First-principles data

Calculations on BaPdGa6 in P4/mmm with r2SCAN+rVV10 yield a shear elastic modulus of 35 GPa and a Young's modulus (Y) of 91 GPa.
With DFT (r2SCAN), we obtain for RbKHf6Ti9C12O6 in P-6c2 a shear elastic modulus of 96 GPa and a Young's modulus (Y) of 240 GPa.
Calculations on Gd8Si8O27 in P1 with DFT (r2SCAN) yield a shear elastic modulus of 49 GPa and a Young's modulus (Y) of 131 GPa.
Calculations on orthorhombic lithium thiogallate with DFT (r2SCAN) yield a shear elastic modulus of 24 GPa and a Young's modulus (Y) of 62 GPa.
With DFT (r2SCAN), we obtain for NiHf2S4 in P-3m1 a shear elastic modulus of 47 GPa and a Young's modulus (Y) of 117 GPa.
Calculations on Ba5Bi2Te2 in R3 with r2SCAN+rVV10 yield a shear elastic modulus of 18 GPa and a Young's modulus (Y) of 44 GPa.
With DFT-LDA, we obtain for Ti5Re3Pt in P3m1 a shear elastic modulus of 106 GPa and a Young's modulus (Y) of 277 GPa.
Calculations on magnesium oxide in P6_3/mmc with DFT (r2SCAN) yield a shear elastic modulus of 98 GPa and a Young's modulus (Y) of 244 GPa. Measurements on MgO (Fm-3m) find a shear modulus of 128 GPa (recommended reference value G0, fully dense) and a Young's modulus of 310 GPa (ceramic, 298 K).